Calculated properties

cesium manganese bromide (CsMnBr3) (#194) | DFT (PBEsol) (remark: not the ground state) | lattice constant a: 7.545 Å | lattice constant c: 6.399 Å | density: 4.501 g/cm³ | mean distance to the nearest neighbour: 2.877 Å | shortest distance from Mn to its first shell of neighbours: 2.653 Å | longest distance from Mn to its first shell of neighbours: 2.653 Å [experiment: a = 7.618 Å (CsNiCl3 type), density 4.34 g/cm³ (CsNiCl3 type, X-ray density)]
AgRbSiBr6 (#149) | r2SCAN meta-GGA | volume: 34.8 Å³ per atom
Ni3TiSiGe (#187), external pressure of 4 GPa | r2SCAN meta-GGA | density of states within about 0.2 eV of the Fermi level: 0.650 states/eV per atom
Sc2MgSe2Te2 (#5) | r2SCAN meta-GGA | shear modulus (Hill average): 8.51 GPa | Young's modulus (Hill average): 22.65 GPa | Poisson's ratio (Hill average): 0.331 | longitudinal speed of sound in a polycrystal: 3.004 km/s | transverse speed of sound in a polycrystal: 1.509 km/s
PbSiC2 (#25) | DFT-LDA (remark: doubtful) | mean Fermi velocity: 6.685 10⁵ m/s
Zn3Bi2 (P-3m1) | r2SCAN meta-GGA | density of states within about 0.2 eV of the Fermi level: 0.326 states/eV per atom
Zn2PN3 (Cmce) | HSE06 hybrid DFT | calculated smallest direct gap: 3.042 eV | median energy of the optical transitions: 8.909 eV
Ta5Hf3N8 (#38) | HSE06 hybrid DFT | calculated band gap: 0.00 eV